DFT results

[r2SCAN+rVV10] monoclinic AuKBr4 (space group P21/c, No. 14): elastic modulus c46 = -0.8 GPa